First-principles data

Compound & Symmetry & Method & Remark & Result \\
\hline
Zr3SiC & Cmcm & r2SCAN & - & ω_p,mid/ω_p,max (principal values) 0.60; solar absorptance of a flat surface 50 %; visible light transmittance of a film 10 nm thick 29 %; LSPR quality factor −ε′/ε″ (λ = 633 nm) 0.00; spectral reflectance at 633 nm 44 %; ΔR between polarizations at 633 nm 4 points \\
Ti₄SiN₂ & Cmcm & r2SCAN & - & ω_p,mid/ω_p,max (principal values) 0.75; solar absorptance of a flat surface 43 %; visible light transmittance of a film 10 nm thick 28 %; LSPR quality factor −ε′/ε″ (λ = 532 nm) 0.045; spectral reflectance at 532 nm 49 %; ΔR between polarizations at 532 nm 6 points \\
Y₃Ge₄ & Cmcm & r2SCAN & - & ω_p,mid/ω_p,max (principal values) 0.94; solar absorptance of a flat surface 47 %; visible light transmittance of a film 10 nm thick 23.5 %; LSPR quality factor −ε′/ε″ (λ = 555 nm) 0.00; spectral reflectance at 555 nm 49 %; ΔR between polarizations at 555 nm 7 points \\
Pd₄Te & Fdd2 & r2SCAN & - & ω_p,mid/ω_p,max (principal values) 0.77; solar absorptance of a flat surface 39 %; visible light transmittance of a film 10 nm thick 24 %; LSPR quality factor −ε′/ε″ (λ = 800 nm) 0.202; spectral reflectance at 800 nm 60 %; ΔR between polarizations at 800 nm 10 points \\
TbGa & Cmcm & r2SCAN & - & ω_p,mid/ω_p,max (principal values) 0.82; solar absorptance of a flat surface 52 %; visible light transmittance of a film 10 nm thick 34.5 %; LSPR quality factor −ε′/ε″ (λ = 555 nm) 0.00; spectral reflectance at 555 nm 44 %; ΔR between polarizations at 555 nm 22 points \\
La₂Al₃Sn & Pmm2 & r2SCAN & - & ω_p,mid/ω_p,max (principal values) 0.96; solar absorptance of a flat surface 48 %; visible light transmittance of a film 200 nm thick 0.00 %; LSPR quality factor −ε′/ε″ (λ = 555 nm) 0.00; spectral reflectance at 555 nm 45 %; ΔR between polarizations at 555 nm 4 points \\
Ta₄Nb₃ & R3̄m & r2SCAN+D4 & - & ω_p,mid/ω_p,max (principal values) 1; solar absorptance of a flat surface 31 %; ΔR between polarizations at 1064 nm 0 points \\
Bi₂Se & P3̄m1 & r2SCAN+D4 & only rough, in a semimetal & ω_p,mid/ω_p,max (principal values) 1 \\